First-principles data

## tetragonal CeCu2SiGe (I4mm, no. 107), Ni_Cu center, Ni doping level: 25%
DFT-PBE results
DOS within ~0.4 eV of EF: 1.388 states/eV per atom

## Ti2SiGe (C2/m), under +2.4% of biaxial strain in the (001) plane (on the ordered crystal's own axes)
WC results
DOS within ~0.4 eV of EF: 0.613 states/eV per atom

## rhombohedral CdSnTe3 (R3m, no. 160), neutral Te_i center, 35-atom supercell
DFT-PBE results
DOS within ~0.4 eV of EF: 0.513 states/eV per atom

## orthorhombic TiPtNiAl3 (Amm2, no. 38), Mg_Ti center, Mg doping level: 16.7%
DFT-PBE results
DOS within ~0.4 eV of EF: 0.513 states/eV per atom

## rhombohedral ordered Ta0.6Nb0.4C (R-3m, no. 166), B_C center (next to 6 Nb), B doping level: 20%
SCAN results
DOS within ~0.4 eV of EF: 0.308 states/eV per atom

## TiS2 (P-3m1), neutral Ti vacancy, 27-atom cell
DFT (LDA) results
DOS within ~0.4 eV of EF: 0.370 states/eV per atom

## cubic Sc8Al7Au (Fd-3m, no. 227), large pair separation
DFT-PBEsol results
DOS within ~0.4 eV of EF: 0.656 states/eV per atom

## YB6 (Pm-3m), neutral N interstitial, 28-atom cell
revTPSS results
DOS within ~0.4 eV of EF: 0.150 states/eV per atom

## triclinic AlCu (P-1, no. 2)
DFT-PBE results
DOS within ~0.4 eV of EF: 0.217 states/eV per atom

## WGeSi (P4/nmm)
AM05 results
DOS within ~0.4 eV of EF: 0.201 states/eV per atom

## SnSi3CGe3 (Pmm2), neutral Si-on-Sn antisite, 32-atom cell
DFT (r2SCAN) results
DOS within ~0.4 eV of EF: 0.108 states/eV per atom

## HfTi3C3N (R3m), W substituting for Ti (site 2 of 3), 1 in 12
DFT-PBEsol results
DOS within ~0.4 eV of EF: 0.242 states/eV per atom